HSE06 run on bixbyite In2O3 (space group Ia-3, no. 206), N-H pair (N_O–H_i), charge +1, spin 1/2, about C1 symmetry, nucleus: O with 4 In at 2.12 to 2.23 Å, 2.89 Å from the atom with the most spin (remark: this charge is never the stable one) finished: ¹⁷O principal hyperfine coupling constant (smallest in magnitude) = -0.54 MHz, intermediate-magnitude principal value of the ¹⁷O hyperfine tensor = -1.38 MHz, principal component of A(¹⁷O) with the largest absolute value = -23.2 MHz, core-polarization contribution to the ¹⁷O isotropic hyperfine coupling constant = 5.84 MHz
DD-PBE0 on HSE06 geometries run on zinc-blende SiGe (space group F-43m), interstitial F, an ordered alloy, charge 0, spin 1/2, about Cs symmetry, nucleus: Si with 4 Ge at 2.36 to 2.40 Å, 2.36 Å from the atom with the most spin, mean of 3 alike (remark: this charge is never the stable one) finished: integrated spin magnetization in the atom's Voronoi volume = 0.046 electrons
PBEsol on r2SCAN geometries run on CoSi2 (cobalt silicide) (space group Fm-3m, no. 225), Li at an interstitial site (remark: not checked against measurements) finished: solution energy of Li relative to bulk Li = -0.24 eV
RPBE on rescaled rev-vdW-DF2 geometries run on outward diffusion of B at the Mo(110) surface, 1.8 B atoms/nm², from its most stable site up to 2.15 Å deep to that on the surface (remark: not checked against measurements) finished: energy barrier for the entire pathway, neglecting zero-point vibrational energy = 0.43 eV
r2SCAN run on non-crystalline In-Ga oxide of metal composition In:Ga = 1:1, In atom (neighbours O at 2.07, 2.08, 2.16 and 2.27 Å; H at 1.89 Å; nearest metal Ga at 2.95 Å; 1.89 Å from the defect) at interstitial H (charge -1; as H on metal; nearest metals In at 1.9 Å, In at 2.0 Å, Ga at 2.6 Å, In at 2.9 Å and Ga at 3.4 Å) (remark: such values missed their lab check, which had only other elements; a learned potential made the glass; usually not the lowest form at this charge; includes a lasting rearrangement of the glass) finished: ¹¹⁵In quadrupolar coupling constant C_Q = 209 MHz, quadrupole asymmetry parameter η = 0.88
HSE06 run on Si, Ge-Si pair (Ge_Si–Si_i), charge -1, spin 1/2, about Cs symmetry, nucleus: Si with 4 Si at 2.34 to 2.36 Å, 5.05 Å from the atom with the most spin, mean of 2 alike (remark: probably depends on the cell's size; sensitive to the k-mesh; the isotropic part lacks core polarization) finished: eigenvalue of A(²⁹Si) closest to zero = -38.4 MHz, intermediate-magnitude principal value of the ²⁹Si hyperfine tensor = -38.6 MHz, largest-magnitude principal component of A(²⁹Si) = -39.7 MHz
r2SCAN+rVV10 run on W(110) (clean surface), reaction Hf(NMe2)4 → Hf(NMe2)3* + NMe2* (Hf(NMe2)4 = tetrakis(dimethylamido)hafnium) at a full inhibitor layer of 1-hexyne (bound by BuCCH → C6H9* + ½ H2; 5.4 per nm²), less one molecule per cell,, 1.48 nm² cell (remark: not checked against measurements; from a constrained structure, not a true saddle) finished: ΔETS (vs. separated reactants) = 3.80 eV, activation energy Ea referenced to the adsorbed state = 4.38 eV, ETS(inhibited) − ETS(uninhibited), each at its best site = 7.38 eV
PBE0-D3(BJ)/SMD//B3LYP-D4 with 12 explicit outer waters run on reaction [Mn(H2PO4)(H2O)5]⁺(aq) ⇌ [Mn(HPO4)(H2O)5](aq) + H⁺(aq), ligand, in any protonation state: phosphate (remark: the same calculation in ωB97M-V/SMD missed its lab check; the method's mean absolute error on like measurements is 2.2 log units) finished: pKa value at 25 °C = 4.0
r2SCAN-D4//ωB97X-D3(BJ) run on gas-phase ion-pair formation e⁻ + EtCHO → C2H5⁺ + HCO⁻ + e⁻, parent molecule: propanal (remark: not checked against measurements) finished: 0 K thermochemical limit for the reaction = 11.33 eV
HSE06 ΔSCF on r2SCAN+rVV10 geometries run on hydroxylated monoclinic HfO2(-111) surface (2.3 terminal OH/nm², 2.3 bridging OH/nm²), Hf atom (in C4H12HfN2; bonded to 2 N, and to 4 O of the surface) of the adsorbed product of the step O-H* + O-Hf(NMe2)3* → (O)2Hf(NMe2)2* + HNMe2 (earlier: Hf(NMe2)4 binds at O-H and loses NMe2 as HNMe2), coverage 0.76 per nm² (remark: its lab check passed, but had no case like this; the product may have lower forms; less sure for a transition metal in a compound) finished: Hf 4f7/2 relative binding energy (substrate line set to zero) = -1.00 eV
DD-RSH-CAM run on YAG (Y3Al5O12) (space group Ia-3d, no. 230), Cu at an interstitial site (remark: a lower state may be missing; less sure for a partly filled d or f shell; the host's gap may be too wide; this method missed its lab check) finished: (+2/+1) level relative to the valence band maximum = 4.30 eV, (+2/+1) level's depth below the conduction band minimum = 3.79 eV, (+1/-1) level relative to the valence band maximum = 7.54 eV, (+1/-1) level's depth below the conduction band minimum = 0.55 eV
rev-vdW-DF2 run on adsorbed SiI3CH3 on Si-terminated C54-TiSi2(111) finished: ΔZPE of adsorption = 0.01 eV, net Bader charge of the adsorbate = -0.01 e, work-function difference between the surface with and without the adsorbate, one adsorbate per 1.36 nm² = -0.73 eV, highest-frequency harmonic mode of the adsorbate = 3039 cm^-1